DFT results

Compound  System  Theory  Remark  NQCC C_Q for Ga-71 [MHz]
amorphous oxide of In and Ga in the atomic ratio 1:5  Ga atom (bonded to 4 O; 2.07 Å from the defect) at an O vacancy holding one H (charge +1; as H on metal; the missing O was bonded to 3 Ga; nearest metals Ga at 1.9 Å, Ga at 2.1 Å, Ga at 2.4 Å, Ga at 3.4 Å and Ga at 3.6 Å)  LAK on r²SCAN geometries  such values missed their lab check; a learned potential made the glass; includes a lasting rearrangement of the glass  14.6
amorphous oxide of Ga and Zn in the atomic ratio 2:1  Ga atom (bonded to 4 O at 1.84 to 1.87 Å), defect-free, quenched sample 7  r²SCAN with semicore states  such values missed their lab check; a learned potential made the glass  -16.9
amorphous oxide of Ga and Zn in the atomic ratio 5:1  Ga atom (bonded to 4 O; 3.85 Å from the defect) at interstitial H (charge -1; as H on metal; nearest metals Ga at 1.6 Å, Ga at 1.6 Å, Ga at 2.9 Å, Ga at 3.0 Å and Ga at 3.3 Å)  HSE06 on r²SCAN geometries  such values missed their lab check; a learned potential made the glass; usually not the lowest form at this charge  33.6
amorphous In-Ga-Zn-O (In:Ga:Zn = 2:3:1)  Ga atom (bonded to 4 O; 2.95 Å from the defect) at an O vacancy holding two H (charge 0; as two H on metals; the missing O was bonded to 2 In and 1 Ga; nearest metals Ga at 1.8 Å, In at 2.1 Å, In at 2.5 Å, Ga at 3.0 Å and Zn at 3.0 Å)  HSE06 on r²SCAN geometries  such values missed their lab check; a learned potential made the glass; the sign means little, as η is near 1  6.8